Computed values

r2SCAN+U predicts that HP-(VO)₂P₂O₇ (calculated at 300 K) has a lattice thermal conductivity of 7.1 W/(m K), a phonon thermal conductivity of the isotopically pure crystal of 7.2 W/(m K), a phonon thermal conductivity for a grain size of 100 nm of 4.4 W/(m K), a thermal diffusivity due to phonons of 3.1 mm²/s, an isochoric volumetric heat capacity of 2.33 MJ/(m³ K) and an anharmonic phonon linewidth as a percentage of phonon frequency (weighted by heat capacity) of 1.7.
r2SCAN meta-GGA predicts that Mg₂ZnO₃ [Cc] (calculated at 600 K) has a lattice thermal conductivity of 12 W/(m K), a phonon thermal conductivity of the isotopically pure crystal of 13 W/(m K), a phonon thermal conductivity for a grain size of 100 nm of 8.3 W/(m K), a thermal diffusivity due to phonons of 3.9 mm²/s, an isochoric volumetric heat capacity of 3.24 MJ/(m³ K) and an anharmonic phonon linewidth as a percentage of phonon frequency (weighted by heat capacity) of 1.7.